1. 2H-aluminum nitride, zirconium–silicon complex (Zr_Al–Si_Al), defect charge 0, C1 point symmetry: DFT-r2SCAN shortest Si–N bond length at the defect 1.702 Å, net spin magnetic moment 2 μB
2. La₂O₃(0001) (hexagonal phase, clean surface), Si atom (bonded to N and 3 C; one of 2 alike) of intact adsorbed SiMe3(NHSiMe3), adsorbed at an areal density of 0.83/nm²: r2SCAN+rVV10 d_Si-N 1.76 Å, shortest Si–C bond 1.86 Å, distance from Si to its farthest bonded C neighbor 1.87 Å, Δz above the uppermost heavy atom of the adsorbate-free surface 3.5 Å